{"compound": "bond scission in adsorbed TiF₄ yielding TiF₃* + F* on the Si/Ti-terminated (131) plane of the C54 polymorph of TiSi₂ (Miller indices for a < b < c)", "method": "rev-vdW-DF2", "remark": "the barrier may be too low, as DFT didn't follow the whole path", "stretched Ti-F bond length in the TS geometry (bond breaking) [Å]": 3.04, "ν‡ (magnitude of the imaginary frequency, fixed slab) [cm-1]": 50, "net Bader charge on the adsorbate in the activated complex [e]": -0.66, "change in forward activation energy on including zero-point energy [eV]": -0.01}